Within r2SCAN, the (112) surface of TiMoAl<sub>6</sub> (space group P4/mmm) is found to have a surface energy of 1.6 J/m².

Within r2SCAN, the (001) surface of YScO<sub>3</sub> (space group Pnma) is found to have a surface energy of 1.5 J/m².

The (02-21) surface of Nb<sub>4</sub>Ru (space group R-3m) was studied in r2SCAN, where its surface energy equals 2.7 J/m².

Within r2SCAN+rVV10, the (111) surface of chalcopyrite BeGeAs<sub>2</sub> (remark: may be polar) is found to have a surface energy of 1.2 J/m².

Within r2SCAN+rVV10, the (0001) surface of Sb4Te2Se (space group R-3m) is found to have a surface energy of 0.2 J/m².

Within r2SCAN, the (210) surface of Ta<sub>4</sub>FeGa (space group P4/mcc) is found to have a surface energy of 2.8 J/m².

Within r2SCAN, the (001) surface of Fe5Al2B (space group I4/mcm) is found to have a surface energy of 1.7 J/m².

Within r2SCAN, the (100) surface of NbPd7 (space group Cmmm) is found to have a surface energy of 1.8 J/m².

Within r2SCAN+rVV10, the (001) surface of La<sub>5</sub>As<sub>4</sub>Br (space group I4/m) is found to have a surface energy of 0.7 J/m².

The (103) surface of La<sub>2</sub>PtO<sub>4</sub> (space group I4/mmm) was studied in r2SCAN, where its surface energy equals 0.9 J/m².

The (111) surface of Gd<sub>3</sub>AlO (space group Pm-3m) was studied in r2SCAN, where its surface energy equals 1.1 J/m².

The (010) surface of K<sub>2</sub>WSe<sub>4</sub> (space group Pnma) was studied in r2SCAN+rVV10, where its surface energy equals 0.2 J/m².

The (110) surface of Nb<sub>2</sub>O<sub>2</sub>(Se<sub>2</sub>O<sub>5</sub>)(SeO<sub>3</sub>)<sub>2</sub> (space group Pc) was studied in r2SCAN (remark: may be polar), where its surface energy equals 0.5 J/m².

Within r2SCAN, the (112) surface of TiPtSi (space group Pnma) is found to have a surface energy of 2.0 J/m².

The (110) surface of LuWN<sub>2</sub> (space group Pnma) was studied in r2SCAN+rVV10, where its surface energy equals 2.8 J/m².

The (11-20) surface of ordered Mg<sub>0.2</sub>Hg<sub>0.8</sub>Te (space group R3m) was studied in r2SCAN+rVV10, where its surface energy equals 0.3 J/m².

The (101) surface of S (space group Pnnm) was studied in r2SCAN+rVV10, where its surface energy equals 0.1 J/m².

The (130) surface of Fe<sub>2</sub>NiB (space group I-4) was studied in r2SCAN, where its surface energy equals 2.5 J/m².

The (33-1) surface of MgCd2Te3 (space group Cc) was studied in r2SCAN+rVV10, where its surface energy equals 0.4 J/m².

Within r2SCAN, the (201) surface of KPtIn<sub>6</sub> (space group P4/mmm) is found to have a surface energy of 0.6 J/m².

Within r2SCAN, the (112) surface of Ta<sub>5</sub>Ge<sub>3</sub> (space group I4/mcm) is found to have a surface energy of 2.0 J/m².

Within r2SCAN+rVV10, the (10-12) surface of Sn<sub>3</sub>Te<sub>2</sub>Se (space group P-3m1) is found to have a surface energy of 0.3 J/m².

The (11-20) surface of Sc<sub>3</sub>IrAl<sub>3</sub>Si<sub>2</sub> (space group P-62m) was studied in r2SCAN, where its surface energy equals 1.6 J/m².

Within r2SCAN, the (110) surface of ordered Mg<sub>0.75</sub>Cd<sub>0.25</sub>S (space group Pmn2<sub>1</sub>) is found to have a surface energy of 0.6 J/m².

Within r2SCAN+rVV10, the (010) surface of CsAuP (space group Cmce) is found to have a surface energy of 0.3 J/m².

Within LDA, the (111) surface of Mo<sub>5</sub>Cr<sub>11</sub> (space group Pm) (ISPIN = 1) is found to have a surface energy of 3.5 J/m².

The (110) surface of YNi<sub>2</sub>Ga<sub>5</sub> (space group Immm) (ISPIN = 1) was studied in PBEsol, where its surface energy equals 1.3 J/m².

Within PBEsol, the (30-31) surface of SrPd<sub>6</sub>Sn<sub>4</sub> (space group P-6m2) is found to have a surface energy of 1.1 J/m².

Within r2SCAN, the (210) surface of Ba<sub>2</sub>BiScO<sub>6</sub> (space group Fm-3m) is found to have a surface energy of 1.2 J/m².

The (0001) surface of TiNbAlC (space group P6<sub>3</sub>mc) was studied in r2SCAN, where its surface energy equals 2.3 J/m².

Within r2SCAN, the (332) surface of Sc<sub>4</sub>S<sub>3</sub> (space group I-43d) is found to have a surface energy of 1.2 J/m².

Within r2SCAN, the (111) surface of Cu<sub>2</sub>CdSiTe<sub>2</sub>Se<sub>2</sub> (space group Fmm2) is found to have a surface energy of 0.4 J/m².